Relaxed structures from a DFT study of the etch step (*NH)(*O)SiF2 + HF(g) + HF(g) → (*NH)SiF3 + *OH + HF(g) (HF breaking the Si-O back bond, with a second HF as the proton's relay; once the site has reacted with 1 HF) on amorphous Si2N2O with 1.7 NH2, 3.4 OH and 3.4 NH per nm²

They can include metastable forms, forms that only their symmetry keeps from distorting, and reference structures, such as a clean host or a free molecule. Many lattices were held, and may come from another functional. Learned potentials proposed many of the starting structures, and made any amorphous part.

A slab (4 F, 26 H, 38 N, 17 O and 35 Si atoms), relaxed in r2SCAN+rVV10 with the first 43 atoms held:
120
Lattice="10.922 0 0 0.0679 10.7905 0 0 0 27.5" pbc="T T F"
H 0.708 9.594 6
H 10.115 7.177 6.79
N 0.896 10.101 6.853
H 7.609 5.787 6.981
H 4.85 7.588 7.139
H 3.106 3.447 7.18
H 0.412 4.178 7.151
H 6.426 8.573 7.28
H 3.903 5.499 7.486
H 7.761 3.693 7.649
O 9.733 1.228 7.785
H 4.053 0.94 7.923
N 7.094 8.241 7.956
Si 10.594 10.637 7.956
N 2.712 3.195 8.079
Si 4.576 6.609 8.206
Si 7.427 6.565 8.23
Si 10.137 7.73 8.165
N 9.49 9.339 8.226
N 7.232 0.273 8.261
Si 1.631 9.395 8.302
H 3.095 9.39 8.338
N 7.762 3.069 8.437
Si 1.142 3.917 8.402
H 6.286 0.528 8.525
Si 8.35 1.501 8.583
N 0.922 7.84 8.628
Si 3.59 1.934 8.909
Si 7.85 9.495 8.861
N 6.018 6.035 9.082
N 8.939 6.819 9.06
N 0.775 10.541 9.269
N 3.588 7.161 9.469
O 0.424 2.97 9.571
N 1.164 5.246 9.554
Si 1.85 6.815 9.665
O 4.874 2.335 9.835
O 2.588 1.441 10.069
Si 8.107 3.356 10.133
N 8.503 1.684 10.305
N 9.365 4.446 10.44
Si 9.002 6.091 10.548
Si 0.161 4.258 10.594
Si 1.467 0.429 10.605
N 7.646 9.666 10.606
Si 6.162 5.465 10.726
N 6.682 3.83 10.959
Si 3.835 7.168 11.183
Si 7.753 0.549 11.26
Si 5.53 2.595 11.319
O 10.346 6.586 11.297
N 2.102 7.245 11.346
O 2.46 10.024 11.264
N 7.52 6.322 11.369
O 4.797 5.888 11.496
N 0.444 1.028 11.888
N 6.259 1.129 11.982
O 4.397 8.362 12.129
Si 1.822 8.77 12.069
N 0.15 9.102 12.079
O 4.554 3.423 12.318
N 0.445 3.995 12.329
Si 7.961 9.208 12.306
Si 10.434 7.639 12.55
N 8.802 10.726 12.526
Si 10.466 10.604 12.681
Si 0.877 2.382 12.863
Si 8.004 6.421 13.005
N 8.836 7.915 12.951
N 2.476 2.227 13.347
Si 5.927 0.16 13.447
N 6.632 9.307 13.388
Si 10.718 5.085 13.599
Si 3.68 3.39 13.687
N 8.984 5.145 13.679
N 0.371 6.709 13.69
N 2.33 8.637 13.711
Si 4.002 8.951 13.655
N 4.318 10.65 13.724
O 0.043 2.131 14.288
N 6.892 6.436 14.266
O 10.725 10.473 14.308
Si 3.301 1.112 14.409
O 3.123 4.764 14.375
O 6.658 0.905 14.717
Si 6.459 8.074 14.687
N 4.479 2.348 14.799
O 6.888 3.637 14.819
Si 1.413 7.614 14.762
Si 7.722 5.024 14.944
N 4.794 8.198 14.949
H 0.293 3.476 15.194
N 0.399 4.506 15.2
H 4.251 5.203 15.226
Si 0.393 0.834 15.251
Si 6.094 2.306 15.368
H 4.287 7.47 15.447
H 10.809 9.068 15.433
N 2.07 0.62 15.497
N 2.329 6.647 15.838
O 0.503 8.442 15.84
H 10.617 4.826 15.889
F 4.929 5.411 15.943
Si 2.009 4.962 15.976
O 7.425 8.431 15.961
H 7.445 9.359 16.213
H 2.362 10.741 16.226
F 2.778 3.671 16.522
N 8.409 5.183 16.488
O 10.586 0.964 16.683
H 9.629 1.058 16.713
H 8.581 6.131 16.808
H 2.142 7.045 16.758
N 6.421 2.176 17.03
H 8.019 4.635 17.245
F 1.242 5.132 17.434
H 6.171 1.305 17.479
H 5.239 5 17.457
H 6.157 2.947 17.637
F 5.653 4.742 18.266

A slab (4 F, 26 H, 38 N, 17 O and 35 Si atoms), relaxed in r2SCAN+rVV10 with the first 43 atoms held:
120
Lattice="10.922 0 0 0.0679 10.7905 0 0 0 27.5" pbc="T T F"
H 0.708 9.594 6
H 10.115 7.177 6.79
N 0.896 10.101 6.853
H 7.609 5.787 6.981
H 4.85 7.588 7.139
H 3.106 3.447 7.18
H 0.412 4.178 7.151
H 6.426 8.573 7.28
H 3.903 5.499 7.486
H 7.761 3.693 7.649
O 9.733 1.228 7.785
H 4.053 0.94 7.923
N 7.094 8.241 7.956
Si 10.594 10.637 7.956
N 2.712 3.195 8.079
Si 4.576 6.609 8.206
Si 7.427 6.565 8.23
Si 10.137 7.73 8.165
N 9.49 9.339 8.226
N 7.232 0.273 8.261
Si 1.631 9.395 8.302
H 3.095 9.39 8.338
N 7.762 3.069 8.437
Si 1.142 3.917 8.402
H 6.286 0.528 8.525
Si 8.35 1.501 8.583
N 0.922 7.84 8.628
Si 3.59 1.934 8.909
Si 7.85 9.495 8.861
N 6.018 6.035 9.082
N 8.939 6.819 9.06
N 0.775 10.541 9.269
N 3.588 7.161 9.469
O 0.424 2.97 9.571
N 1.164 5.246 9.554
Si 1.85 6.815 9.665
O 4.874 2.335 9.835
O 2.588 1.441 10.069
Si 8.107 3.356 10.133
N 8.503 1.684 10.305
N 9.365 4.446 10.44
Si 9.002 6.091 10.548
Si 0.161 4.258 10.594
Si 1.47 0.426 10.621
N 7.656 9.663 10.603
Si 6.152 5.45 10.711
N 6.691 3.824 10.951
Si 3.825 7.152 11.204
Si 7.771 0.539 11.252
Si 5.576 2.55 11.281
N 7.5 6.328 11.339
O 10.332 6.609 11.298
O 2.44 10.011 11.305
N 2.092 7.237 11.354
O 4.789 5.864 11.48
N 0.466 1.042 11.925
N 6.272 1.098 11.953
Si 1.816 8.745 12.115
N 0.148 9.101 12.144
O 4.364 8.331 12.196
O 4.59 3.299 12.273
Si 7.953 9.227 12.305
N 0.389 4.018 12.363
N 8.814 10.73 12.521
Si 10.394 7.64 12.568
Si 10.473 10.621 12.709
Si 0.877 2.424 12.895
N 8.793 7.92 12.948
Si 7.928 6.446 12.976
Si 5.895 0.187 13.433
N 2.474 2.319 13.386
N 6.62 9.352 13.381
Si 3.767 3.415 13.644
Si 10.598 5.086 13.635
N 8.866 5.152 13.651
N 0.284 6.694 13.721
Si 3.97 8.962 13.717
N 4.279 10.683 13.735
N 2.309 8.577 13.781
O 3.496 4.951 13.997
N 6.802 6.494 14.232
O 0.048 2.185 14.324
O 10.686 10.526 14.346
Si 3.271 1.166 14.435
O 6.614 0.973 14.686
Si 6.462 8.146 14.682
H 3.976 5.256 14.815
Si 1.32 7.583 14.813
N 4.424 2.404 14.877
O 6.777 3.714 14.883
Si 7.609 5.094 14.924
N 4.811 8.301 15.033
Si 0.371 0.882 15.282
H 10.922 3.521 15.334
Si 6.048 2.336 15.41
N 10.906 4.557 15.366
H 10.728 9.09 15.387
N 2.044 0.638 15.509
H 4.49 7.465 15.52
O 0.375 8.442 15.829
H 9.984 4.8 15.87
N 2.051 6.475 15.883
O 7.49 8.435 15.925
H 3.061 6.42 16.079
F 4.608 5.78 16.179
H 2.335 10.694 16.174
H 7.502 9.337 16.259
N 8.38 5.309 16.438
Si 1.288 5.117 16.456
F 2.237 3.874 16.636
O 10.564 1.046 16.712
H 9.602 1.087 16.745
H 8.539 6.289 16.67
N 6.43 2.179 17.054
H 7.902 4.881 17.229
H 5.305 5.256 17.231
H 6.16 1.325 17.523
H 6.207 2.983 17.637
F 0.515 5.285 17.82
F 5.877 4.859 17.947

A slab (4 F, 26 H, 38 N, 17 O and 35 Si atoms), relaxed in r2SCAN+rVV10 with the first 43 atoms held:
120
Lattice="10.922 0 0 0.0679 10.7905 0 0 0 27.5" pbc="T T F"
H 0.708 9.594 6
H 10.115 7.177 6.79
N 0.896 10.101 6.853
H 7.609 5.787 6.981
H 4.85 7.588 7.139
H 3.106 3.447 7.18
H 0.412 4.178 7.151
H 6.426 8.573 7.28
H 3.903 5.499 7.486
H 7.761 3.693 7.649
O 9.733 1.228 7.785
H 4.053 0.94 7.923
N 7.094 8.241 7.956
Si 10.594 10.637 7.956
N 2.712 3.195 8.079
Si 4.576 6.609 8.206
Si 7.427 6.565 8.23
Si 10.137 7.73 8.165
N 9.49 9.339 8.226
N 7.232 0.273 8.261
Si 1.631 9.395 8.302
H 3.095 9.39 8.338
N 7.762 3.069 8.437
Si 1.142 3.917 8.402
H 6.286 0.528 8.525
Si 8.35 1.501 8.583
N 0.922 7.84 8.628
Si 3.59 1.934 8.909
Si 7.85 9.495 8.861
N 6.018 6.035 9.082
N 8.939 6.819 9.06
N 0.775 10.541 9.269
N 3.588 7.161 9.469
O 0.424 2.97 9.571
N 1.164 5.246 9.554
Si 1.85 6.815 9.665
O 4.874 2.335 9.835
O 2.588 1.441 10.069
Si 8.107 3.356 10.133
N 8.503 1.684 10.305
N 9.365 4.446 10.44
Si 9.002 6.091 10.548
Si 0.161 4.258 10.594
Si 1.46 0.436 10.619
N 7.657 9.667 10.611
Si 6.158 5.456 10.716
N 6.692 3.826 10.951
Si 3.828 7.162 11.195
Si 7.772 0.544 11.262
Si 5.575 2.557 11.282
O 10.332 6.622 11.284
N 2.093 7.247 11.347
O 2.438 10.026 11.301
N 7.508 6.323 11.357
O 4.799 5.885 11.483
N 0.448 1.046 11.917
N 6.274 1.108 11.973
Si 1.804 8.758 12.092
N 0.137 9.111 12.126
O 4.375 8.36 12.159
O 4.583 3.323 12.254
Si 7.952 9.227 12.315
N 0.396 4.023 12.358
N 8.807 10.734 12.539
Si 10.393 7.646 12.554
Si 10.471 10.625 12.717
Si 0.862 2.427 12.889
Si 7.948 6.436 12.997
N 8.796 7.922 12.96
N 2.468 2.297 13.355
N 6.623 9.355 13.404
Si 5.907 0.195 13.456
Si 3.726 3.434 13.601
Si 10.64 5.08 13.67
N 8.899 5.161 13.685
N 0.3 6.707 13.696
N 2.307 8.593 13.747
Si 3.967 8.968 13.679
O 3.436 4.995 13.794
N 4.297 10.677 13.778
O 0.034 2.195 14.311
N 6.826 6.486 14.266
Si 3.267 1.178 14.427
O 10.705 10.518 14.354
H 3.046 5.415 14.594
O 6.601 0.982 14.727
Si 6.447 8.131 14.686
N 4.41 2.445 14.842
O 6.809 3.702 14.832
Si 1.341 7.566 14.767
Si 7.643 5.081 14.949
N 4.764 8.184 14.97
H 4.417 7.248 15.16
Si 0.375 0.907 15.271
Si 6.027 2.377 15.387
N 0.124 4.646 15.371
N 2.047 0.643 15.499
H 0.069 3.629 15.452
H 10.871 9.112 15.473
N 2.203 6.427 15.745
H 10.196 4.972 15.878
O 0.502 8.421 15.873
O 7.398 8.497 15.968
H 7.532 9.438 16.12
H 2.326 10.672 16.135
F 2.128 3.608 16.347
H 2.864 6.917 16.344
N 8.299 5.274 16.502
O 10.57 1.042 16.708
H 9.612 1.136 16.729
Si 1.585 5.087 16.664
H 8.406 6.221 16.85
N 6.356 2.266 17.056
F 5.144 5.056 17.051
H 7.989 4.656 17.239
H 4.257 5.099 17.406
H 6.16 1.388 17.517
H 5.992 3.028 17.616
F 0.429 5.232 17.756
F 2.792 5.296 17.834

A slab (4 F, 26 H, 38 N, 17 O and 35 Si atoms), relaxed in r2SCAN+rVV10 with the first 43 atoms held:
120
Lattice="10.922 0 0 0.0679 10.7905 0 0 0 27.5" pbc="T T F"
H 0.708 9.594 6
H 10.115 7.177 6.79
N 0.896 10.101 6.853
H 7.609 5.787 6.981
H 4.85 7.588 7.139
H 3.106 3.447 7.18
H 0.412 4.178 7.151
H 6.426 8.573 7.28
H 3.903 5.499 7.486
H 7.761 3.693 7.649
O 9.733 1.228 7.785
H 4.053 0.94 7.923
N 7.094 8.241 7.956
Si 10.594 10.637 7.956
N 2.712 3.195 8.079
Si 4.576 6.609 8.206
Si 7.427 6.565 8.23
Si 10.137 7.73 8.165
N 9.49 9.339 8.226
N 7.232 0.273 8.261
Si 1.631 9.395 8.302
H 3.095 9.39 8.338
N 7.762 3.069 8.437
Si 1.142 3.917 8.402
H 6.286 0.528 8.525
Si 8.35 1.501 8.583
N 0.922 7.84 8.628
Si 3.59 1.934 8.909
Si 7.85 9.495 8.861
N 6.018 6.035 9.082
N 8.939 6.819 9.06
N 0.775 10.541 9.269
N 3.588 7.161 9.469
O 0.424 2.97 9.571
N 1.164 5.246 9.554
Si 1.85 6.815 9.665
O 4.874 2.335 9.835
O 2.588 1.441 10.069
Si 8.107 3.356 10.133
N 8.503 1.684 10.305
N 9.365 4.446 10.44
Si 9.002 6.091 10.548
Si 0.161 4.258 10.594
Si 1.466 0.43 10.611
N 7.657 9.664 10.607
Si 6.161 5.462 10.72
N 6.688 3.829 10.951
Si 3.835 7.157 11.187
Si 7.773 0.54 11.257
Si 5.572 2.566 11.285
O 10.335 6.604 11.3
O 2.448 10.012 11.272
N 7.508 6.33 11.356
N 2.104 7.236 11.353
O 4.787 5.866 11.488
N 0.454 1.024 11.905
N 6.272 1.112 11.96
O 4.403 8.343 12.149
Si 1.806 8.756 12.074
N 0.141 9.085 12.102
O 4.579 3.351 12.276
N 0.393 4.009 12.342
Si 7.959 9.214 12.31
N 8.809 10.726 12.533
Si 10.412 7.62 12.578
Si 10.473 10.597 12.689
Si 0.834 2.418 12.876
Si 7.954 6.433 13.003
N 8.81 7.917 12.966
Si 5.918 0.184 13.436
N 2.448 2.274 13.351
N 6.62 9.339 13.388
Si 3.716 3.375 13.613
Si 10.645 5.04 13.718
N 8.898 5.162 13.689
N 0.333 6.698 13.735
N 2.328 8.626 13.726
Si 3.998 8.975 13.65
N 4.288 10.691 13.693
O 3.362 4.864 14.143
N 6.808 6.471 14.243
O 10.916 2.129 14.274
O 10.726 10.441 14.326
Si 3.266 1.141 14.384
O 6.604 0.974 14.698
O 6.755 3.661 14.689
Si 6.46 8.114 14.691
Si 1.405 7.584 14.768
N 4.378 2.399 14.87
Si 7.612 5.03 14.921
N 4.805 8.311 14.987
Si 0.314 0.857 15.229
N 0.301 4.518 15.237
Si 6.022 2.357 15.366
N 2.043 0.598 15.516
H 10.865 3.659 15.62
H 4.294 7.68 15.589
H 10.779 8.967 15.569
Si 3.244 5.238 15.716
H 2.221 10.404 15.778
H 0.182 5.249 15.93
N 2.388 6.677 15.851
O 0.579 8.426 15.914
O 7.45 8.441 15.954
H 7.473 9.364 16.23
F 4.716 5.444 16.288
N 8.079 5.113 16.535
O 10.479 0.952 16.649
F 2.688 4.099 16.657
H 2.174 6.957 16.804
H 2.202 1.218 16.904
H 8.288 6.011 16.949
N 6.255 2.322 17.036
H 7.608 4.489 17.179
H 0.103 1.15 17.421
H 6.943 1.711 17.449
H 5.518 2.563 17.69
F 2.091 1.513 17.865
H 3.289 2.378 18.515
F 4.038 2.794 18.914

A slab (4 F, 26 H, 38 N, 17 O and 35 Si atoms), relaxed in r2SCAN+rVV10 with the first 43 atoms held:
120
Lattice="10.922 0 0 0.0679 10.7905 0 0 0 27.5" pbc="T T F"
H 0.708 9.594 6
H 10.115 7.177 6.79
N 0.896 10.101 6.853
H 7.609 5.787 6.981
H 4.85 7.588 7.139
H 3.106 3.447 7.18
H 0.412 4.178 7.151
H 6.426 8.573 7.28
H 3.903 5.499 7.486
H 7.761 3.693 7.649
O 9.733 1.228 7.785
H 4.053 0.94 7.923
N 7.094 8.241 7.956
Si 10.594 10.637 7.956
N 2.712 3.195 8.079
Si 4.576 6.609 8.206
Si 7.427 6.565 8.23
Si 10.137 7.73 8.165
N 9.49 9.339 8.226
N 7.232 0.273 8.261
Si 1.631 9.395 8.302
H 3.095 9.39 8.338
N 7.762 3.069 8.437
Si 1.142 3.917 8.402
H 6.286 0.528 8.525
Si 8.35 1.501 8.583
N 0.922 7.84 8.628
Si 3.59 1.934 8.909
Si 7.85 9.495 8.861
N 6.018 6.035 9.082
N 8.939 6.819 9.06
N 0.775 10.541 9.269
N 3.588 7.161 9.469
O 0.424 2.97 9.571
N 1.164 5.246 9.554
Si 1.85 6.815 9.665
O 4.874 2.335 9.835
O 2.588 1.441 10.069
Si 8.107 3.356 10.133
N 8.503 1.684 10.305
N 9.365 4.446 10.44
Si 9.002 6.091 10.548
Si 0.161 4.258 10.594
Si 1.465 0.429 10.611
N 7.66 9.667 10.61
Si 6.16 5.462 10.72
N 6.689 3.829 10.952
Si 3.833 7.159 11.188
Si 7.776 0.542 11.263
Si 5.572 2.567 11.284
O 10.333 6.607 11.299
O 2.447 10.011 11.273
N 7.508 6.329 11.357
N 2.102 7.236 11.352
O 4.788 5.869 11.488
N 0.453 1.026 11.903
N 6.275 1.116 11.97
Si 1.805 8.756 12.076
N 0.139 9.087 12.107
O 4.401 8.343 12.152
O 4.576 3.358 12.265
N 0.395 4.012 12.339
Si 7.961 9.215 12.312
N 8.812 10.727 12.541
Si 10.411 7.621 12.579
Si 10.478 10.601 12.697
Si 0.837 2.421 12.87
Si 7.954 6.43 13.004
N 8.809 7.915 12.967
N 2.449 2.273 13.349
Si 5.91 0.179 13.437
N 6.619 9.338 13.388
Si 3.72 3.371 13.607
Si 10.647 5.04 13.717
N 8.896 5.158 13.691
N 0.331 6.698 13.733
N 2.324 8.621 13.726
Si 3.991 8.972 13.654
N 4.283 10.686 13.696
O 3.364 4.86 14.139
O 10.917 2.144 14.267
N 6.814 6.475 14.251
O 10.743 10.458 14.332
Si 3.261 1.139 14.387
O 6.601 0.951 14.715
Si 6.457 8.116 14.689
N 4.399 2.389 14.846
O 6.765 3.681 14.763
Si 1.403 7.58 14.772
Si 7.627 5.054 14.944
N 4.803 8.308 14.989
Si 0.336 0.882 15.235
N 0.311 4.533 15.235
Si 6.037 2.348 15.369
N 2.043 0.63 15.53
H 10.801 8.989 15.55
H 0.037 3.644 15.615
H 4.293 7.67 15.587
Si 3.231 5.225 15.712
H 0.159 5.247 15.938
N 2.391 6.674 15.851
O 0.571 8.42 15.911
H 2.236 10.466 15.876
O 7.445 8.448 15.956
H 7.47 9.375 16.216
F 4.701 5.416 16.296
N 8.114 5.2 16.546
F 2.659 4.073 16.628
O 10.559 1.024 16.682
H 9.619 1.225 16.724
H 2.189 6.958 16.805
H 8.294 6.111 16.942
H 2.52 1.309 17.007
N 6.369 2.257 17.033
H 7.816 4.523 17.232
H 6.276 1.34 17.451
H 5.88 2.912 17.641
F 2.872 1.461 17.899
H 3.71 2.762 18.426
F 4.313 3.381 18.807

A slab (4 F, 26 H, 38 N, 17 O and 35 Si atoms), relaxed in r2SCAN+rVV10 with the first 43 atoms held:
120
Lattice="10.922 0 0 0.0679 10.7905 0 0 0 27.5" pbc="T T F"
H 0.708 9.594 6
H 10.115 7.177 6.79
N 0.896 10.101 6.853
H 7.609 5.787 6.981
H 4.85 7.588 7.139
H 3.106 3.447 7.18
H 0.412 4.178 7.151
H 6.426 8.573 7.28
H 3.903 5.499 7.486
H 7.761 3.693 7.649
O 9.733 1.228 7.785
H 4.053 0.94 7.923
N 7.094 8.241 7.956
Si 10.594 10.637 7.956
N 2.712 3.195 8.079
Si 4.576 6.609 8.206
Si 7.427 6.565 8.23
Si 10.137 7.73 8.165
N 9.49 9.339 8.226
N 7.232 0.273 8.261
Si 1.631 9.395 8.302
H 3.095 9.39 8.338
N 7.762 3.069 8.437
Si 1.142 3.917 8.402
H 6.286 0.528 8.525
Si 8.35 1.501 8.583
N 0.922 7.84 8.628
Si 3.59 1.934 8.909
Si 7.85 9.495 8.861
N 6.018 6.035 9.082
N 8.939 6.819 9.06
N 0.775 10.541 9.269
N 3.588 7.161 9.469
O 0.424 2.97 9.571
N 1.164 5.246 9.554
Si 1.85 6.815 9.665
O 4.874 2.335 9.835
O 2.588 1.441 10.069
Si 8.107 3.356 10.133
N 8.503 1.684 10.305
N 9.365 4.446 10.44
Si 9.002 6.091 10.548
Si 0.161 4.258 10.594
Si 1.465 0.429 10.611
N 7.661 9.667 10.611
Si 6.16 5.462 10.719
N 6.69 3.83 10.952
Si 3.834 7.158 11.187
Si 7.777 0.542 11.264
Si 5.572 2.567 11.284
O 10.333 6.607 11.299
O 2.447 10.012 11.274
N 7.508 6.33 11.358
N 2.102 7.236 11.352
O 4.788 5.869 11.489
N 0.453 1.026 11.903
N 6.276 1.117 11.972
Si 1.805 8.756 12.075
N 0.139 9.087 12.109
O 4.402 8.341 12.152
O 4.574 3.359 12.262
N 0.394 4.012 12.339
Si 7.961 9.214 12.313
N 8.812 10.727 12.543
Si 10.411 7.62 12.579
Si 10.478 10.601 12.699
Si 0.837 2.421 12.869
Si 7.955 6.43 13.004
N 8.809 7.915 12.968
N 2.449 2.273 13.347
Si 5.91 0.179 13.438
N 6.621 9.338 13.39
Si 3.719 3.371 13.604
Si 10.647 5.04 13.716
N 8.897 5.158 13.691
N 0.332 6.697 13.732
N 2.325 8.621 13.725
Si 3.991 8.972 13.653
N 4.284 10.686 13.696
O 3.364 4.86 14.136
O 10.918 2.143 14.267
N 6.816 6.476 14.254
O 10.745 10.459 14.334
Si 3.261 1.139 14.385
O 6.599 0.95 14.719
Si 6.457 8.117 14.691
N 4.4 2.39 14.842
O 6.768 3.681 14.766
Si 1.404 7.581 14.77
Si 7.629 5.055 14.945
N 4.803 8.308 14.989
Si 0.339 0.884 15.237
N 0.309 4.533 15.235
Si 6.037 2.349 15.369
N 2.046 0.636 15.532
H 10.808 8.997 15.542
H 0.028 3.647 15.618
H 4.293 7.67 15.585
Si 3.231 5.225 15.71
N 2.389 6.672 15.85
H 0.164 5.251 15.935
O 0.57 8.42 15.908
H 2.242 10.476 15.889
O 7.441 8.449 15.961
H 7.452 9.372 16.232
F 4.7 5.418 16.294
N 8.114 5.202 16.547
F 2.659 4.071 16.624
O 10.56 1.023 16.684
H 9.613 1.191 16.722
H 2.186 6.955 16.804
H 8.294 6.112 16.945
H 2.56 1.33 16.998
N 6.365 2.265 17.035
H 7.838 4.515 17.233
H 6.223 1.361 17.467
H 5.902 2.952 17.628
F 2.947 1.479 17.874
H 3.735 2.819 18.42
F 4.32 3.451 18.807

A slab (4 F, 26 H, 38 N, 17 O and 35 Si atoms), relaxed in r2SCAN+rVV10 with the first 43 atoms held:
120
Lattice="10.922 0 0 0.0679 10.7905 0 0 0 27.5" pbc="T T F"
H 0.708 9.594 6
H 10.115 7.177 6.79
N 0.896 10.101 6.853
H 7.609 5.787 6.981
H 4.85 7.588 7.139
H 3.106 3.447 7.18
H 0.412 4.178 7.151
H 6.426 8.573 7.28
H 3.903 5.499 7.486
H 7.761 3.693 7.649
O 9.733 1.228 7.785
H 4.053 0.94 7.923
N 7.094 8.241 7.956
Si 10.594 10.637 7.956
N 2.712 3.195 8.079
Si 4.576 6.609 8.206
Si 7.427 6.565 8.23
Si 10.137 7.73 8.165
N 9.49 9.339 8.226
N 7.232 0.273 8.261
Si 1.631 9.395 8.302
H 3.095 9.39 8.338
N 7.762 3.069 8.437
Si 1.142 3.917 8.402
H 6.286 0.528 8.525
Si 8.35 1.501 8.583
N 0.922 7.84 8.628
Si 3.59 1.934 8.909
Si 7.85 9.495 8.861
N 6.018 6.035 9.082
N 8.939 6.819 9.06
N 0.775 10.541 9.269
N 3.588 7.161 9.469
O 0.424 2.97 9.571
N 1.164 5.246 9.554
Si 1.85 6.815 9.665
O 4.874 2.335 9.835
O 2.588 1.441 10.069
Si 8.107 3.356 10.133
N 8.503 1.684 10.305
N 9.365 4.446 10.44
Si 9.002 6.091 10.548
Si 0.161 4.258 10.594
Si 1.464 0.43 10.612
N 7.656 9.665 10.608
Si 6.159 5.463 10.72
N 6.689 3.831 10.951
Si 3.833 7.165 11.188
Si 7.774 0.541 11.26
Si 5.572 2.568 11.284
O 10.333 6.606 11.299
O 2.446 10.01 11.269
N 7.509 6.326 11.36
N 2.101 7.237 11.35
O 4.791 5.877 11.492
N 0.456 1.026 11.907
N 6.273 1.117 11.965
Si 1.801 8.757 12.073
N 0.136 9.09 12.107
O 4.396 8.352 12.152
O 4.587 3.368 12.273
N 0.401 4.01 12.341
Si 7.961 9.215 12.31
N 8.808 10.727 12.536
Si 10.41 7.623 12.577
Si 10.474 10.605 12.704
Si 0.847 2.416 12.878
Si 7.959 6.426 13.004
N 8.807 7.914 12.968
Si 5.905 0.182 13.432
N 2.461 2.272 13.354
N 6.619 9.338 13.385
Si 3.732 3.359 13.615
Si 10.661 5.041 13.711
N 8.907 5.159 13.701
N 0.334 6.699 13.728
N 2.319 8.622 13.721
Si 3.981 8.988 13.653
N 4.285 10.697 13.704
O 3.36 4.851 14.151
O 10.925 2.141 14.271
N 6.816 6.474 14.253
O 10.716 10.462 14.338
Si 3.256 1.141 14.421
O 6.604 0.95 14.706
Si 6.451 8.121 14.681
O 6.816 3.682 14.841
Si 1.39 7.601 14.766
N 4.42 2.395 14.857
Si 7.646 5.079 14.962
N 4.796 8.307 14.98
Si 0.35 0.874 15.244
N 0.347 4.542 15.233
Si 6.058 2.34 15.387
N 2.032 0.645 15.505
H 10.816 9.036 15.524
H 0.122 3.631 15.596
H 4.269 7.679 15.571
Si 3.176 5.228 15.705
H 0.153 5.242 15.94
N 2.376 6.691 15.856
O 0.534 8.415 15.901
O 7.426 8.442 15.962
H 7.453 9.365 16.233
H 2.305 10.699 16.172
F 4.685 5.449 16.281
N 8.043 5.355 16.572
O 10.539 1.003 16.68
H 9.578 1.071 16.686
F 2.693 4.11 16.705
H 2.151 6.967 16.808
H 8.315 6.278 16.88
N 6.408 2.201 17.04
H 8.167 4.643 17.275
H 6.057 1.404 17.551
H 5.379 6.033 17.634
H 6.437 3.008 17.651
F 5.62 6.313 18.502
H 6.537 5.084 19.037
F 7.017 4.287 19.195

A slab (3 F, 25 H, 38 N, 17 O and 35 Si atoms), relaxed in r2SCAN+rVV10 with the first 43 atoms held:
118
Lattice="10.922 0 0 0.0679 10.7905 0 0 0 27.5" pbc="T T F"
H 0.708 9.594 6
H 10.115 7.177 6.79
N 0.896 10.101 6.853
H 7.609 5.787 6.981
H 4.85 7.588 7.139
H 3.106 3.447 7.18
H 0.412 4.178 7.151
H 6.426 8.573 7.28
H 3.903 5.499 7.486
H 7.761 3.693 7.649
O 9.733 1.228 7.785
H 4.053 0.94 7.923
N 7.094 8.241 7.956
Si 10.594 10.637 7.956
N 2.712 3.195 8.079
Si 4.576 6.609 8.206
Si 7.427 6.565 8.23
Si 10.137 7.73 8.165
N 9.49 9.339 8.226
N 7.232 0.273 8.261
Si 1.631 9.395 8.302
H 3.095 9.39 8.338
N 7.762 3.069 8.437
Si 1.142 3.917 8.402
H 6.286 0.528 8.525
Si 8.35 1.501 8.583
N 0.922 7.84 8.628
Si 3.59 1.934 8.909
Si 7.85 9.495 8.861
N 6.018 6.035 9.082
N 8.939 6.819 9.06
N 0.775 10.541 9.269
N 3.588 7.161 9.469
O 0.424 2.97 9.571
N 1.164 5.246 9.554
Si 1.85 6.815 9.665
O 4.874 2.335 9.835
O 2.588 1.441 10.069
Si 8.107 3.356 10.133
N 8.503 1.684 10.305
N 9.365 4.446 10.44
Si 9.002 6.091 10.548
Si 0.161 4.258 10.594
Si 1.464 0.431 10.614
N 7.664 9.662 10.611
Si 6.163 5.46 10.719
N 6.686 3.828 10.951
Si 3.832 7.195 11.18
Si 7.785 0.536 11.261
Si 5.583 2.544 11.279
O 10.327 6.612 11.302
N 2.104 7.242 11.349
O 2.444 10.005 11.263
N 7.506 6.327 11.359
O 4.793 5.894 11.509
N 0.47 1.026 11.918
N 6.285 1.102 11.963
Si 1.792 8.76 12.074
N 0.128 9.088 12.101
O 4.396 8.368 12.155
O 4.594 3.285 12.281
N 0.384 4.016 12.34
Si 7.959 9.222 12.321
N 8.815 10.73 12.541
Si 10.403 7.624 12.586
Si 10.481 10.603 12.712
Si 0.834 2.43 12.891
Si 7.953 6.431 13.005
N 8.799 7.917 12.975
Si 5.898 0.195 13.441
N 2.437 2.335 13.407
H 4.205 5.496 13.379
N 6.616 9.354 13.397
Si 3.739 3.399 13.629
Si 10.658 5.042 13.728
N 8.899 5.166 13.699
N 0.327 6.702 13.738
N 2.311 8.632 13.719
Si 3.968 9.013 13.66
N 4.272 10.726 13.72
O 3.572 4.99 13.916
N 6.797 6.475 14.249
O 10.882 2.116 14.259
O 10.72 10.435 14.343
Si 3.238 1.179 14.447
O 6.577 0.979 14.72
Si 6.439 8.126 14.685
O 6.783 3.702 14.795
Si 1.404 7.591 14.773
N 4.385 2.438 14.902
Si 7.639 5.079 14.953
N 4.78 8.294 14.969
Si 0.331 0.864 15.243
N 0.314 4.497 15.237
H 2.86 5.856 15.325
Si 6.031 2.377 15.382
N 2.012 0.652 15.516
H 4.25 7.619 15.512
H 10.935 3.613 15.608
H 10.82 8.995 15.601
N 2.405 6.645 15.793
O 0.575 8.393 15.937
H 0.265 5.21 15.953
O 7.422 8.447 15.957
H 7.464 9.373 16.216
H 2.286 10.686 16.164
N 8.012 5.305 16.581
O 10.504 0.993 16.674
H 9.544 1.065 16.663
H 8.385 6.195 16.882
N 6.422 2.3 17.041
H 8.334 4.541 17.155
Si 2.277 6.563 17.463
H 6.096 1.502 17.57
H 6.253 3.14 17.581
F 3.326 5.512 17.998
F 0.864 6.087 17.989
F 2.585 7.936 18.167
